Calculated properties

crystal	symmetry	theory	result
SnCN2H5I2Br	Pm	LDA	average bond length from I to its 5 closest atoms 2.982 Å; average bond length from Br to its 5 closest atoms 2.983 Å
Ag10P2S8I3Cl	Cm	GGA-PBEsol	average bond length from I to its 5 closest atoms 2.939 Å; average bond length from Cl to its 5 closest atoms 2.899 Å